When C₁₄H₁₃NO (Pc) is calculated with r2SCAN+rVV10 shifted to the HSE06 gap, the Abbe number is 7.0.
We ran r2SCAN+rVV10 shifted to the HSE06 gap on C₁₀H₁₁NO₂S (P1̄) and found that its Abbe number is 11.
When C₁₅H₁₅N₃O₂S (P1̄) is calculated with r2SCAN+rVV10 shifted to the HSE06 gap, the Abbe number is 9.0.
We ran r2SCAN+rVV10 shifted to the HSE06 gap on C₉H₆O (P2₁2₁2₁) and found that its Abbe number is 11.
When FrCl₄F (C2/m) is calculated with r2SCAN+rVV10 shifted to the HSE06 gap, the Abbe number is 19.
We ran r2SCAN+rVV10 shifted to the HSE06 gap on C12H10BrN3O2S (P-1) and found that its Abbe number is 4.5.
We ran r2SCAN+rVV10 shifted to the HSE06 gap on C₁₄H₁₄Cl₂HgN₂O (P1̄) and found that its Abbe number is 5.7.
We ran r2SCAN+rVV10 shifted to the HSE06 gap on C₃₀H₄₄N₂O₄ (P1̄) and found that its Abbe number is 4.8.
We ran r2SCAN+rVV10 shifted to the HSE06 gap on C₂₂H₄F₁₀N₄O₂ (P1̄) and found that its Abbe number is 8.5.
We ran r2SCAN+rVV10 shifted to the HSE06 gap on KAlBr6 (P1) and found that its Abbe number is 13.
When C₉H₁₁N₃O₂S (P1̄) is calculated with r2SCAN+rVV10 shifted to the HSE06 gap, the Abbe number is 8.4.
We ran r2SCAN+rVV10 shifted to the HSE06 gap on CsCeSe2 (P63/mmc) and found that its Abbe number is 21.